First-principles data

MgCo7O8 (P3m1) / rigid-ion Morse (force field) (remark: not the ground state) / lowest optical phonon at the zone centre (negative if imaginary) 43.75 cm⁻¹
BP (Fmm2) / DFT (LDA) / lowest optical phonon at the zone centre (negative if imaginary) 280.8 cm⁻¹
ZnCu2 (I4/mmm), +1% biaxial strain in the (001) plane / DFT-PBE / lowest optical phonon at the zone centre (negative if imaginary) 175.7 cm⁻¹
Cu$_{3}$NaO$_{2}$ (No. 166) / MACE-MPA-0 (machine-learned potential) / lowest optical phonon at the zone centre (negative if imaginary) 36.45 cm⁻¹